Relaxed structures from a DFT study of the As vacancy at the As core of the Frank partial of vacancy type in GaAs (F-43m)

They can include metastable forms and reference structures, such as a clean host or a free molecule. Learned potentials proposed many of the starting structures, and made any amorphous part.

The defect in the dipole's cell (As307Ga308, charge -2, net moment 1 μB), relaxed in r2SCAN:
615
Lattice="21.3215 -21.2769 -1.8854 20.0624 21.2769 1.9412 0 0 16.0337" pbc="T T T"
Ga 26.293 -11.039 0.033
As 26.298 -8.58 0.031
Ga 21.707 -7.754 0.047
Ga 28.547 -7.61 0.01
As 33.076 -7.462 0.036
Ga 7.906 -6.571 0.045
As 21.715 -5.31 0.042
As 28.527 -5.201 0.019
As 14.86 -4.948 0.049
Ga 24.015 -4.54 0.033
Ga 17.203 -4.314 0.049
As 8.002 -4.088 0.033
Ga 30.573 -3.871 0.032
Ga 10.385 -3.456 -0.01
Ga 3.364 -2.957 0.037
As 24.095 -2.107 0.029
Ga 29.544 -1.696 0.04
Ga 19.548 -1.181 0.049
Ga 26.361 -1.231 0.018
As 19.103 -18.343 0.093
Ga 21.49 -17.582 0.098
As 21.581 -15.118 0.074
Ga 23.941 -14.34 0.066
Ga 16.944 -14.096 0.078
As 23.972 -11.876 0.051
As 17.001 -11.632 0.069
Ga 19.349 -10.947 0.063
Ga 12.43 -10.385 0.079
As 19.384 -8.499 0.056
As 12.451 -7.931 0.093
Ga 14.821 -7.374 0.056
Ga 35.278 -6.268 0.055
As 35.29 -3.739 0.051
Ga 37.645 -2.855 0.058
As 17.238 -1.901 0.064
As 3.505 -0.472 0.052
As 37.714 -0.356 0.052
Ga 9.462 7.567 1.806
As 14.085 7.59 1.921
As 9.533 10.026 1.881
As 16.304 10.994 1.95
Ga 11.688 11.324 1.919
Ga 27.459 -14.292 2.048
As 27.477 -11.789 2.044
Ga 29.691 -10.626 2.023
As 22.848 -8.587 2.049
As 29.769 -8.164 2.032
Ga 25.159 -7.763 2.037
Ga 31.899 -6.789 2.045
As 25.161 -5.311 2.034
Ga 20.613 -4.454 2.049
Ga 27.423 -4.382 2.022
As 31.905 -4.28 2.034
Ga 13.752 -4.018 2.029
As 4.524 -3.83 2.035
Ga 6.917 -3.141 2.036
Ga 34.062 -2.937 2.048
As 20.684 -2.019 2.046
As 27.733 -1.95 2.024
As 13.7 -1.618 2.038
Ga 22.985 -1.249 2.036
As 7.185 -0.638 2.034
As 34.072 -0.302 2.042
Ga 4.826 0.316 2.031
Ga 31.88 0.999 2.031
As 22.984 1.178 2.037
As 16.142 1.314 2.018
Ga 25.293 1.95 2.029
Ga 18.425 2.061 2.026
As 4.965 2.818 2.021
As 32.154 3.484 2.022
Ga 7.377 3.604 2.048
Ga 34.539 4.038 2.025
As 25.295 4.359 2.022
As 18.506 4.491 2.046
Ga 27.64 4.931 2.02
Ga 20.793 5.289 2.02
As 7.353 6.181 1.952
As 34.648 6.526 2.014
As 27.72 7.366 2.006
As 20.832 7.731 1.995
Ga 30.098 7.875 2.01
Ga 16.317 8.543 1.961
Ga 23.148 8.482 1.997
As 30.125 10.332 2.002
As 23.195 10.93 1.985
Ga 25.538 11.63 1.991
Ga 18.605 11.846 1.966
As 25.597 14.085 1.983
As 18.64 14.307 1.957
Ga 20.979 15.097 1.97
As 21.054 17.558 1.963
As 22.675 -18.41 2.106
Ga 17.935 -17.49 2.096
As 25.116 -15.152 2.074
As 18.06 -15.01 2.082
Ga 20.423 -14.278 2.08
As 20.482 -11.815 2.066
As 13.546 -11.325 2.072
Ga 22.82 -11.045 2.056
Ga 15.9 -10.707 2.072
As 15.926 -8.259 2.069
Ga 18.274 -7.616 2.059
As 8.972 -7.541 2.054
Ga 11.32 -6.924 2.063
As 18.3 -5.183 2.057
As 11.353 -4.439 2.077
Ga 16.088 -1.073 2.088
Ga 38.955 0.452 2.054
Ga 13.938 5.186 2.138
As 11.525 4.726 2.612
As 12.608 1.557 3.14
As 10.836 6.891 3.682
Ga 12.903 8.253 3.905
As 12.899 10.691 3.924
As 15.154 14.237 3.945
Ga 26.282 -11.039 4.048
As 26.291 -8.578 4.044
As 12.451 -7.918 4.043
Ga 28.525 -7.579 4.027
As 33.085 -7.479 4.044
As 21.72 -5.313 4.049
As 28.515 -5.181 4.033
Ga 24.02 -4.542 4.041
Ga 30.573 -3.871 4.035
As 35.29 -3.741 4.05
Ga 3.365 -2.958 4.032
As 24.098 -2.109 4.04
Ga 29.545 -1.696 4.021
Ga 19.556 -1.17 4.043
Ga 26.366 -1.238 4.04
As 3.504 -0.475 4.008
Ga 1.166 0.392 4.001
As 30.544 0.502 4.04
Ga 35.363 0.517 4.039
As 26.401 1.146 4.04
Ga 21.824 2.013 4.028
Ga 14.864 2.074 3.955
As 35.615 3.052 4.034
Ga 3.745 3.646 4.006
As 28.733 4.12 4.042
As 21.896 4.448 4.03
Ga 31.12 4.486 4.039
Ga 24.205 5.191 4.038
Ga 17.391 5.313 4.047
As 31.206 6.946 4.019
Ga 33.571 7.492 4.021
As 24.264 7.623 4.001
As 17.422 7.754 3.991
Ga 26.604 8.284 3.988
Ga 19.715 8.57 4
As 26.644 10.721 3.988
As 19.745 11.023 3.978
Ga 29.018 11.273 3.999
Ga 15.134 11.755 3.953
Ga 22.071 11.793 3.986
As 22.127 14.251 3.976
Ga 24.482 14.977 3.986
Ga 17.47 15.12 3.958
As 17.51 17.592 3.951
Ga 19.878 18.394 3.961
As 19.972 20.872 3.953
As 19.104 -18.345 4.104
Ga 21.492 -17.587 4.111
As 21.58 -15.123 4.087
Ga 23.938 -14.346 4.08
Ga 16.942 -14.103 4.083
As 23.966 -11.879 4.063
As 17.002 -11.638 4.072
Ga 19.35 -10.949 4.069
Ga 12.436 -10.372 4.06
As 19.386 -8.501 4.061
Ga 21.709 -7.757 4.054
Ga 14.813 -7.337 4.068
Ga 7.869 -6.618 4.061
Ga 35.282 -6.272 4.059
As 14.838 -4.899 4.059
Ga 17.195 -4.322 4.065
As 7.916 -4.15 4.065
Ga 37.645 -2.855 4.065
As 17.253 -1.91 4.061
Ga 12.692 -0.627 4.102
As 37.713 -0.356 4.056
As 19.521 1.258 4.053
As 8.547 2.615 4.079
As 15.133 4.466 4.099
Ga 10.285 -3.606 4.18
Ga 8.241 0.115 4.17
Ga 11.044 3.009 4.313
As 10.357 -1.192 4.822
Ga 28.616 1.826 4.795
Ga 9.559 7.32 5.806
As 9.602 9.873 5.843
As 7.344 6.143 5.915
Ga 11.693 11.298 5.927
As 27.492 -11.804 6.041
Ga 29.723 -10.667 5.965
As 29.781 -8.188 6.007
Ga 25.158 -7.759 6.048
Ga 31.903 -6.791 6.042
As 25.164 -5.308 6.044
Ga 27.425 -4.375 6.041
As 31.903 -4.275 6.042
As 4.475 -3.851 6.047
As 27.756 -1.946 6.038
Ga 22.969 -1.259 6.042
Ga 4.665 0.334 6.043
Ga 31.94 0.878 6.041
As 22.931 1.169 6.028
Ga 25.214 1.912 6.026
Ga 18.347 2.098 6.045
As 4.942 2.818 6.013
As 32.151 3.419 6.031
Ga 7.368 3.595 6.037
Ga 34.523 4.029 6.036
As 25.333 4.343 6.024
Ga 27.663 5.064 6.023
Ga 20.79 5.284 6.039
As 34.645 6.518 6.027
As 13.987 7.514 5.952
As 27.705 7.463 6.012
As 20.849 7.728 6
Ga 30.101 7.897 6.015
Ga 16.24 8.503 5.986
Ga 23.16 8.479 6.005
As 30.131 10.351 6.007
As 23.189 10.922 5.992
As 16.283 10.97 5.967
Ga 25.532 11.593 5.999
Ga 18.589 11.837 5.978
As 25.57 14.046 5.994
As 18.632 14.301 5.967
Ga 20.974 15.094 5.975
As 21.052 17.557 5.966
As 22.686 -18.409 6.121
Ga 17.933 -17.49 6.104
As 25.135 -15.152 6.083
As 18.057 -15.01 6.09
Ga 20.419 -14.279 6.087
Ga 27.496 -14.313 6.058
As 20.481 -11.816 6.073
As 13.534 -11.304 6.078
Ga 22.817 -11.045 6.066
Ga 15.895 -10.717 6.072
As 22.849 -8.587 6.057
As 15.924 -8.272 6.06
As 8.975 -7.564 6.064
Ga 18.272 -7.628 6.065
Ga 11.36 -7.073 6.078
As 18.299 -5.198 6.061
As 11.414 -4.649 6.086
Ga 20.61 -4.462 6.052
Ga 13.746 -3.978 6.069
Ga 6.843 -3.162 6.067
Ga 34.08 -2.957 6.056
As 20.665 -2.028 6.05
As 13.834 -1.535 6.09
Ga 16.187 -1.02 6.065
As 6.916 -0.641 6.1
As 34.132 -0.335 6.051
Ga 38.963 0.449 6.063
As 16.009 1.379 6.062
As 18.492 4.525 6.069
Ga 13.881 5.062 6.091
As 12.084 3.442 6.446
As 10.378 -1.175 7.346
Ga 28.614 1.829 7.269
As 10.699 6.872 7.872
Ga 12.822 8.2 7.949
As 12.878 10.661 7.943
Ga 26.294 -11.039 8.049
As 26.299 -8.58 8.048
Ga 28.549 -7.611 8.027
As 28.528 -5.201 8.036
As 14.847 -4.946 8.047
Ga 24.02 -4.542 8.047
Ga 30.574 -3.873 8.048
Ga 10.286 -3.6 7.992
As 24.106 -2.108 8.039
Ga 26.369 -1.229 8.031
Ga 8.322 0.214 7.982
Ga 1.163 0.394 8.045
As 30.539 0.505 8.038
As 26.397 1.154 8.021
As 19.556 1.256 8.017
Ga 21.854 2.012 8.036
As 35.614 3.049 8.041
Ga 3.765 3.647 8.017
As 28.729 4.126 8.011
As 21.912 4.447 8.037
Ga 31.118 4.489 8.018
Ga 24.216 5.188 8.014
As 31.204 6.949 8.018
Ga 33.566 7.506 8.025
As 24.263 7.62 8.014
As 17.441 7.77 7.988
Ga 26.603 8.277 8.034
Ga 19.732 8.576 7.995
As 26.637 10.71 8.015
As 19.748 11.025 7.985
Ga 29.009 11.259 8.013
Ga 15.11 11.753 7.963
Ga 22.071 11.789 7.993
As 15.149 14.241 7.956
As 22.114 14.244 7.984
Ga 24.463 14.96 7.991
Ga 17.467 15.125 7.968
As 17.513 17.598 7.959
Ga 19.885 18.399 7.97
As 19.997 20.877 7.963
As 19.102 -18.344 8.111
Ga 21.49 -17.582 8.116
As 21.581 -15.119 8.092
Ga 23.941 -14.341 8.082
Ga 16.943 -14.098 8.092
As 23.973 -11.876 8.067
As 17.001 -11.634 8.079
Ga 19.35 -10.953 8.076
Ga 12.428 -10.389 8.096
As 19.387 -8.506 8.067
As 12.446 -7.935 8.108
Ga 21.709 -7.758 8.06
As 33.079 -7.461 8.056
Ga 14.816 -7.376 8.061
Ga 7.869 -6.628 8.065
Ga 35.28 -6.267 8.075
As 21.722 -5.314 8.053
Ga 17.195 -4.327 8.062
As 7.92 -4.162 8.056
As 35.291 -3.739 8.07
Ga 3.36 -2.958 8.054
Ga 37.646 -2.854 8.077
As 17.247 -1.911 8.071
Ga 29.547 -1.697 8.056
Ga 19.557 -1.174 8.062
Ga 12.712 -0.582 8.08
As 3.497 -0.474 8.074
As 37.715 -0.356 8.07
Ga 35.364 0.515 8.065
As 8.581 2.822 8.062
As 15.104 4.513 8.13
Ga 17.376 5.338 8.083
Ga 14.954 2.105 8.186
Ga 10.707 4.376 8.206
As 12.602 1.747 8.864
Ga 9.467 7.573 9.826
As 9.536 10.03 9.904
Ga 11.691 11.326 9.942
Ga 29.69 -10.624 10.043
Ga 27.423 -4.38 10.039
As 20.703 -2.025 10.046
As 27.733 -1.948 10.041
Ga 23 -1.25 10.045
Ga 31.878 1 10.048
As 22.995 1.178 10.039
Ga 25.301 1.951 10.039
As 4.967 2.815 10.038
As 32.153 3.484 10.038
Ga 34.537 4.038 10.042
As 25.294 4.36 10.04
Ga 27.639 4.93 10.037
Ga 20.813 5.296 10.044
As 7.358 6.18 9.966
As 34.646 6.526 10.031
As 27.719 7.365 10.024
As 14.084 7.639 9.952
As 20.838 7.737 10.013
Ga 30.097 7.873 10.026
Ga 23.151 8.478 10.016
Ga 16.327 8.568 9.988
As 30.122 10.33 10.018
As 23.186 10.922 10.003
As 16.306 11.014 9.972
Ga 25.525 11.608 10.009
Ga 18.609 11.857 9.986
As 25.566 14.055 9.999
As 18.64 14.315 9.976
Ga 20.98 15.1 9.988
As 21.051 17.56 9.981
As 22.678 -18.41 10.124
Ga 17.934 -17.489 10.113
As 25.117 -15.152 10.09
As 18.059 -15.009 10.098
Ga 20.423 -14.278 10.096
Ga 27.459 -14.293 10.06
As 20.481 -11.815 10.082
As 27.477 -11.789 10.061
As 13.544 -11.324 10.091
Ga 22.819 -11.046 10.072
Ga 15.9 -10.714 10.082
As 22.848 -8.588 10.065
As 15.928 -8.268 10.072
As 29.768 -8.162 10.052
Ga 25.159 -7.763 10.053
As 8.963 -7.557 10.075
Ga 18.277 -7.63 10.068
Ga 11.312 -6.942 10.087
Ga 31.899 -6.788 10.063
As 25.162 -5.311 10.051
As 18.309 -5.198 10.058
As 11.328 -4.46 10.1
Ga 20.62 -4.46 10.057
As 31.904 -4.279 10.053
Ga 13.741 -4.107 10.06
As 4.512 -3.836 10.057
Ga 6.902 -3.161 10.065
Ga 34.061 -2.937 10.066
As 13.718 -1.715 10.053
Ga 16.095 -1.084 10.066
As 7.177 -0.656 10.066
As 34.07 -0.301 10.06
Ga 4.821 0.312 10.055
Ga 38.955 0.451 10.074
As 16.261 1.307 10.057
Ga 18.524 2.083 10.051
Ga 7.378 3.603 10.052
As 18.528 4.514 10.064
Ga 13.98 5.242 10.162
As 11.556 4.74 10.604
As 12.759 1.495 11.399
As 10.84 6.885 11.704
Ga 12.898 8.257 11.945
Ga 28.522 -7.576 12.045
As 17.285 -1.935 12.025
Ga 29.542 -1.693 12.039
Ga 19.582 -1.18 12.041
As 3.513 -0.477 12.036
Ga 1.171 0.392 12.023
Ga 21.872 2.013 12.046
Ga 15.065 2.088 12.002
Ga 3.749 3.646 12.022
As 31.205 6.945 12.036
Ga 33.569 7.492 12.039
As 24.264 7.622 12.022
As 17.427 7.761 12.012
Ga 26.604 8.28 12.008
Ga 19.721 8.574 12.019
As 12.897 10.694 11.953
As 26.64 10.714 12.008
As 19.744 11.024 11.997
Ga 29.014 11.262 12.02
Ga 15.134 11.755 11.979
Ga 22.07 11.792 12.005
As 15.155 14.237 11.967
As 22.122 14.249 11.996
Ga 24.476 14.97 12.006
Ga 17.47 15.12 11.98
As 17.51 17.592 11.971
Ga 19.878 18.394 11.982
As 19.972 20.872 11.975
As 19.104 -18.344 12.121
Ga 21.493 -17.586 12.128
As 21.58 -15.121 12.104
Ga 23.938 -14.344 12.096
Ga 16.942 -14.102 12.1
As 23.964 -11.878 12.08
As 17.001 -11.637 12.088
Ga 26.28 -11.039 12.064
Ga 19.349 -10.949 12.086
Ga 12.433 -10.373 12.081
As 26.289 -8.578 12.061
As 19.385 -8.501 12.077
As 12.45 -7.918 12.07
Ga 21.709 -7.756 12.069
As 33.082 -7.476 12.065
Ga 14.823 -7.375 12.083
Ga 7.871 -6.618 12.082
Ga 35.281 -6.271 12.079
As 21.72 -5.313 12.064
As 28.512 -5.177 12.051
As 14.859 -4.95 12.073
Ga 24.019 -4.542 12.057
Ga 17.208 -4.344 12.063
As 7.922 -4.147 12.09
Ga 30.57 -3.869 12.054
As 35.289 -3.741 12.068
Ga 3.365 -2.961 12.056
Ga 37.644 -2.855 12.084
As 24.098 -2.108 12.058
Ga 26.366 -1.237 12.059
Ga 12.743 -0.795 12.122
As 37.711 -0.355 12.075
As 30.543 0.504 12.057
Ga 35.361 0.518 12.056
As 26.398 1.147 12.058
As 19.584 1.249 12.068
As 8.559 2.619 12.082
As 35.614 3.052 12.051
As 28.731 4.119 12.061
As 21.901 4.448 12.058
As 15.152 4.482 12.123
Ga 31.119 4.486 12.056
Ga 24.208 5.191 12.062
Ga 17.411 5.324 12.071
Ga 10.291 -3.601 12.225
Ga 8.269 0.12 12.186
Ga 11.045 3.072 12.334
Ga 28.613 1.825 12.815
As 10.394 -1.175 12.866
Ga 9.555 7.32 13.823
As 7.342 6.146 13.929
As 9.6 9.873 13.863
Ga 29.718 -10.664 13.981
As 29.778 -8.186 14.023
Ga 16.235 -1.067 14.025
As 4.952 2.82 14.027
As 32.151 3.419 14.048
As 25.335 4.341 14.046
Ga 27.664 5.063 14.043
As 34.645 6.518 14.045
As 13.982 7.471 13.977
As 27.705 7.462 14.032
As 20.845 7.723 14.019
Ga 30.101 7.895 14.035
Ga 16.232 8.476 14.013
Ga 23.156 8.477 14.025
As 30.13 10.348 14.028
As 16.279 10.949 13.989
As 23.187 10.92 14.011
Ga 11.689 11.302 13.952
Ga 25.531 11.593 14.018
Ga 18.584 11.825 14
As 25.572 14.047 14.013
As 18.63 14.292 13.988
Ga 20.972 15.089 13.997
As 21.051 17.553 13.987
As 22.689 -18.408 14.136
Ga 17.933 -17.488 14.121
As 25.134 -15.151 14.099
As 18.057 -15.007 14.107
Ga 20.419 -14.276 14.105
Ga 27.493 -14.314 14.076
As 20.479 -11.813 14.092
As 27.49 -11.804 14.058
As 13.536 -11.305 14.096
Ga 22.816 -11.042 14.084
Ga 15.899 -10.721 14.094
As 22.846 -8.584 14.076
As 15.927 -8.279 14.087
Ga 25.156 -7.758 14.066
As 8.982 -7.555 14.084
Ga 18.273 -7.626 14.083
Ga 11.362 -7.056 14.105
Ga 31.899 -6.786 14.059
As 25.16 -5.306 14.063
As 18.299 -5.195 14.079
As 11.431 -4.626 14.125
Ga 20.611 -4.462 14.069
Ga 27.421 -4.373 14.06
As 31.901 -4.272 14.06
Ga 13.78 -4.032 14.082
As 4.488 -3.846 14.068
Ga 6.86 -3.144 14.091
Ga 34.078 -2.955 14.073
As 20.663 -2.03 14.068
As 27.752 -1.944 14.059
As 13.9 -1.617 14.097
Ga 22.967 -1.259 14.061
As 6.96 -0.625 14.129
As 34.131 -0.333 14.068
Ga 4.692 0.335 14.064
Ga 38.963 0.45 14.08
Ga 31.939 0.879 14.059
As 22.939 1.168 14.06
As 16.118 1.331 14.063
Ga 25.22 1.91 14.053
Ga 18.42 2.085 14.057
Ga 7.378 3.6 14.052
Ga 34.523 4.029 14.053
As 18.481 4.51 14.097
Ga 13.86 5.009 14.123
Ga 20.781 5.281 14.067
As 12.112 3.34 14.49
Ga 28.614 1.827 15.291
As 10.594 -0.974 15.407
As 10.693 6.85 15.884
Ga 13.09 -0.235 16.028
Ga 8.402 0.231 16.002
As 26.397 1.152 16.047
Ga 3.77 3.648 16.032
As 28.731 4.125 16.029
Ga 31.12 4.488 16.036
Ga 24.214 5.189 16.033
As 31.206 6.948 16.037
Ga 33.566 7.506 16.043
As 24.264 7.621 16.033
As 17.397 7.673 16.006
Ga 12.823 8.18 15.967
Ga 19.692 8.527 16.012
As 12.876 10.645 15.96
As 26.64 10.715 16.033
As 19.732 10.99 16.002
Ga 29.012 11.265 16.032
Ga 15.107 11.742 15.98
Ga 22.058 11.774 16.012
As 15.147 14.233 15.973
As 22.114 14.234 16.003
Ga 24.466 14.962 16.011
Ga 17.465 15.12 15.986
As 17.512 17.594 15.977
Ga 19.884 18.398 15.989
As 19.997 20.876 15.981
Ga 1.168 0.395 16.058
As 30.54 0.504 16.056
Ga 35.364 0.516 16.081
As 19.555 1.249 16.059
Ga 14.697 1.766 16.065
Ga 21.849 2.008 16.069
As 8.582 2.842 16.085
As 35.615 3.05 16.057
As 21.91 4.444 16.058
Ga 17.264 5.204 16.113
Ga 26.603 8.28 16.053
As 14.973 4.265 16.162
Ga 10.723 4.364 16.22
